Simulation summary

compound  symmetry  system  functional  volume per atom [Å³/atom]
Ca6HfS8  Fm-3m  -1.5% uniaxial strain along [111]  MACE-MPA-0 (machine-learned potential)  24.3